We ran PBEsol ΔSCF on r2SCAN+rVV10 geometries on a Cl atom (in Cl3W; bonded to W) of reacted WCl5 (split into Cl3W (on Ru) and 2 × Cl (on Ru)) on bare Ru(0001) surface (coverage 0.99 per nm²) (remark: its lab check passed, but had no case like this; other products may be lower) and found that its Cl 2p3/2 binding energy (referenced to the Fermi level, calibrated to one measured line) is 197.90 eV.
When a Cl atom (in Cl4W; bonded to W, and to Ni of the surface; one of 2 alike) of reacted WCl6 (split into Cl4W (on Ni and Si) and 2 × Cl (on Si)) on bare NiSi(010), in the setting Pnma, whose b is the shortest axis (coverage 0.89 per nm²) is calculated with r2SCAN ΔSCF on r2SCAN+rVV10 geometries (remark: its lab check passed, but had no case like this; the thin slab distorts; the surface is metastable, as it has a lower form; other products may be lower), the Cl 2p3/2 binding energy (referenced to the Fermi level, calibrated to one measured line) is 198.39 eV.
When a Cl atom (in AlCl2; bonded to Al; accepting 3 H bonds from N; one of 2 alike) of the adsorbed product of the step N-H* + AlCl3 → N-AlCl2* + HCl on AlN(10-10) with one NH2 adsorbed at each top-layer Al site and one H at each top-layer N site (coverage 1.08 per nm²) is calculated with HSE06 ΔSCF on r2SCAN+rVV10 geometries (remark: its lab check passed, but had no case like this; the product may have lower forms), the Cl 2p3/2 core-electron binding energy (CEBE) from the adsorbate-free substrate's vacuum level on a scale anchored to one measured line is 203.51 eV.
We ran RPBE ΔSCF on r2SCAN+rVV10 geometries on a Cl atom (bonded to Si; one of 2 alike) of intact adsorbed SiCl4 on bare (001) surface of C54-TiSi2 (coverage 0.64 per nm²) (remark: its lab check passed, but had no case like this; the thin slab distorts; the surface is metastable, as it has a lower form; at best metastable, as a reacted form is lower; a charge-transfer final state, so the main line may lie higher) and found that its Cl 2p3/2 binding energy (referenced to the Fermi level, calibrated to one measured line) is 200.92 eV.
We ran r2SCAN ΔSCF on r2SCAN+rVV10 geometries on a Cl atom (in Cl4MoO; bonded to Mo; accepting an H bond from O; one of 4 alike) of reacted MoOCl4 (inserted into a surface Si-O bond) on dried amorphous SiO2, with strained, exposed Si and 1.4 free OH per nm² (coverage 0.69 per nm²) (remark: its lab check passed, but had no case like this; one small patch, and a learned potential made the glass; the surface is metastable, as it has a lower form; other products may be lower) and found that its Cl 2p3/2 core-electron binding energy (CEBE) from the adsorbate-free substrate's vacuum level on a scale anchored to one measured line is 204.58 eV.
When a Cl atom (no bond to the surface; accepting 3 H bonds from O) of reacted HCl (split into Cl (with no bond to the surface) and H (on O)) on hydroxylated α-Al2O3(0001) surface with 15.3 bridging OH groups per nm² (coverage 0.73 per nm²) is calculated with HSE06 ΔSCF on r2SCAN+rVV10 geometries (remark: its lab check passed, but had no case like this; other products may be lower), the Cl 2p3/2 core-electron binding energy (CEBE) from the adsorbate-free substrate's vacuum level on a scale anchored to one measured line is 201.77 eV.
When a Cl atom (bonded to 3 Ir of the surface) of the adsorbed product of the step TaCl5 → TaCl4* + Cl* on bare Ir(111) (coverage 0.98 per nm²) is calculated with PBEsol ΔSCF on r2SCAN+rVV10 geometries (remark: its lab check passed, but had no case like this; the product may have lower forms), the Cl 2p3/2 binding energy (referenced to the Fermi level, calibrated to one measured line) is 198.86 eV.
We ran HSE06 ΔSCF on r2SCAN+rVV10 geometries on a Cl atom (in Cl4Ta; bonded to Ta, and to Hf of the surface; Cl-Ta 2.44 Å, Cl-surface Hf 2.81 Å) of the adsorbed product of the step O-H* + TaCl5 → O-TaCl4* + HCl on (-111)-oriented monoclinic HfO2 after surface hydroxylation (2.3 × 10¹⁴ terminal and 2.3 × 10¹⁴ bridging OH groups/cm²) (coverage 0.76 per nm²) (remark: its lab check passed, but had no case like this; the product may have lower forms) and found that its Cl 2p3/2 core-electron binding energy (CEBE) from the adsorbate-free substrate's vacuum level on a scale anchored to one measured line is 203.77 eV.
We ran PBEsol ΔSCF on r2SCAN+rVV10 geometries on a Cl atom (bonded to B, and to Al of the surface; one of 2 alike) of intact adsorbed BCl3 on clean NiAl(110) (coverage 1.08 per nm²) (remark: its lab check passed, but had no case like this) and found that its Cl 2p3/2 binding energy (referenced to the Fermi level, calibrated to one measured line) is 199.10 eV.
When a Cl atom (in Cl3MoO; bonded to Mo, and to Mo of the surface; one of 2 alike) of reacted MoOCl4 (split into Cl3MoO (on Mo and O) and Cl (on Mo)) on 0.5 ML O(3-fold hollow)/Mo(110)-(2×1) (coverage 0.89 per nm²) is calculated with PBEsol ΔSCF on r2SCAN+rVV10 geometries (remark: its lab check passed, but had no case like this; other products may be lower), the Cl 2p3/2 binding energy (referenced to the Fermi level, calibrated to one measured line) is 198.72 eV.
When a Cl atom (bonded to Ti) of intact adsorbed TiCl4 on bare, unpassivated amorphous InGaZnO4 (coverage 0.86 per nm²) is calculated with PBEsol ΔSCF on r2SCAN+rVV10 geometries (remark: its lab check passed, but had no case like this; one small patch, and a learned potential made the glass), the Cl 2p3/2 core-electron binding energy (CEBE) from the adsorbate-free substrate's vacuum level on a scale anchored to one measured line is 204.18 eV.
When a Cl atom (bonded to Al; one of 3 alike) of intact adsorbed AlCl3 on Cl-covered Si(100)-p(2×1) with all dimers doubly occupied (one Cl per dimer Si) (coverage 0.85 per nm²) is calculated with r2SCAN ΔSCF on r2SCAN+rVV10 geometries (remark: its lab check passed, but had no case like this), the Cl 2p3/2 core-electron binding energy (CEBE) from the adsorbate-free substrate's vacuum level on a scale anchored to one measured line is 204.15 eV.
We ran RPBE ΔSCF on r2SCAN+rVV10 geometries on a Cl atom (bonded to Si and Co of the surface; one of 2 alike) of reacted Cl2 (split into 2 × Cl (on Co and Si)) on clean Si-Co-Si trilayer-terminated CoSi2(111) (coverage 0.91 per nm²) (remark: its lab check passed, but had no case like this; other products may be lower) and found that its Cl 2p3/2 binding energy (referenced to the Fermi level, calibrated to one measured line) is 198.76 eV.
When a Cl atom (in Cl3Hf; bonded to Hf) of the adsorbed product of the step HfCl4 → HfCl3* + Cl* on bare W(110) (coverage 0.88 per nm²) is calculated with PBEsol ΔSCF on r2SCAN+rVV10 geometries (remark: its lab check passed, but had no case like this; the product may have lower forms; a charge-transfer final state, so the main line may lie higher), the Cl 2p3/2 binding energy (referenced to the Fermi level, calibrated to one measured line) is 198.81 eV.
When a Cl atom (bonded to 3 Pt of the surface) of reacted SiMe3Cl (split into C3H9Si (on Pt) and Cl (on Pt)) on bare Pt(111) surface (coverage 0.94 per nm²) is calculated with r2SCAN ΔSCF on r2SCAN+rVV10 geometries (remark: its lab check passed, but had no case like this; other products may be lower), the Cl 2p3/2 binding energy (referenced to the Fermi level, calibrated to one measured line) is 198.43 eV.
We ran r2SCAN ΔSCF on r2SCAN+rVV10 geometries on a Cl atom (bonded to Si, and to Ti of the surface; one of 2 alike) of intact adsorbed SiH2Cl2 on bare TiN(100) (coverage 0.86 per nm²) (remark: its lab check passed, but had no case like this; at best metastable, as a reacted form is lower) and found that its Cl 2p3/2 binding energy (referenced to the Fermi level, calibrated to one measured line) is 199.94 eV.
When a Cl atom (bonded to 2 Zn of the surface; one of 2 alike) of reacted BCl3 (split into BCl (on O) and 2 × Cl (on Zn)) on hydroxyl-covered wurtzite-type ZnO(0001) bearing 5.6 bridge-bonded OH groups per square nanometer (coverage 0.92 per nm²) is calculated with HSE06 ΔSCF on r2SCAN+rVV10 geometries (remark: its lab check passed, but had no case like this; the slab has an unscreened polarization field; the slab's own field lowers the top's lines by roughly 0.2 eV against the substrate's; other products may be lower), the Cl 2p3/2 core-electron binding energy (CEBE) from the adsorbate-free substrate's vacuum level on a scale anchored to one measured line is 201.38 eV.
When an added Cl atom (bonded to 2 W at 2.44 to 2.50 Å and 1 Zr at 2.49 Å; 1.5 Å into the orthorhombic Hf0.5Zr0.5O2 from the electrode's outer plane that the polarization points towards) at Cl on O's site (1.5 Å into the orthorhombic Hf0.5Zr0.5O2 from the electrode's outer plane that the polarization points towards) in a stack of orthorhombic Hf0.5Zr0.5O2 between W(001) electrodes with 6.0 more O per nm² is calculated with PBEsol ΔSCF on r2SCAN geometries (remark: atoms' shifts narrowly missed their lab check; one small model of the interface; the stack has a lower, rebuilt form; includes a wider rearrangement of the stack; the oxide's binding energies are probably too high), the Cl 2p3/2 binding energy relative to the Fermi level, calibrated to one measured line is 199.67 eV.
We ran r2SCAN ΔSCF on r2SCAN+rVV10 geometries on a Cl atom (bonded to 3 Rh of the surface) of reacted SiMe3Cl (split into C2H6Si (on Rh), CH3 (on Rh) and Cl (on Rh)) on bare Rh(111) (coverage 1.01 per nm²) (remark: its lab check passed, but had no case like this; other products may be lower) and found that its Cl 2p3/2 binding energy (referenced to the Fermi level, calibrated to one measured line) is 198.57 eV.
When a Cl atom (bonded to Si) of intact adsorbed SiHCl3 on bare RuAl(110) (coverage 1.00 per nm²) is calculated with r2SCAN ΔSCF on r2SCAN+rVV10 geometries (remark: its lab check passed, but had no case like this; at best metastable, as a reacted form is lower; the hole is probably overscreened in this small cell; a charge-transfer final state, so the main line may lie higher), the Cl 2p3/2 binding energy (referenced to the Fermi level, calibrated to one measured line) is 200.81 eV.
When a Cl atom (in Cl5Si2; bonded to Si, and to Cu of the surface) of reacted Si2Cl6 (split into Cl5Si2 (on Cu) and Cl (on Cu)) on bare Cu(111) surface (coverage 1.14 per nm²) is calculated with r2SCAN ΔSCF on r2SCAN+rVV10 geometries (remark: its lab check passed, but had no case like this; other products may be lower), the Cl 2p3/2 binding energy (referenced to the Fermi level, calibrated to one measured line) is 199.68 eV.
We ran PBEsol ΔSCF on r2SCAN+rVV10 geometries on a Cl atom (bonded to Al; accepting an H bond from N; one of 2 alike) of intact adsorbed AlMeCl2 on β-Si3N4(0001) (6.0 NH2/nm², 6.0 NH/nm²) (coverage 0.67 per nm²) (remark: its lab check passed, but had no case like this) and found that its Cl 2p3/2 core-electron binding energy (CEBE) from the adsorbate-free substrate's vacuum level on a scale anchored to one measured line is 202.92 eV.
When a Cl atom (in Cl3Hf; bonded to Hf; accepting an H bond from O; one of 3 alike) of the adsorbed product of the step O-H* + HfCl4 → O-HfCl3* + HCl on hydroxylated MgO(111), with 13.1 bridging OH per nm² (coverage 1.09 per nm²) is calculated with HSE06 ΔSCF on r2SCAN+rVV10 geometries (remark: its lab check passed, but had no case like this; the product may have lower forms), the Cl 2p3/2 core-electron binding energy (CEBE) from the adsorbate-free substrate's vacuum level on a scale anchored to one measured line is 201.29 eV.
When a Cl atom (bonded to Al of the surface) of reacted SiCl4 (split into Cl3Si (on Al) and Cl (on Al)) on bare Al(111) (coverage 0.91 per nm²) is calculated with PBEsol ΔSCF on r2SCAN+rVV10 geometries (remark: its lab check passed, but had no case like this; other products may be lower), the Cl 2p3/2 binding energy (referenced to the Fermi level, calibrated to one measured line) is 198.15 eV.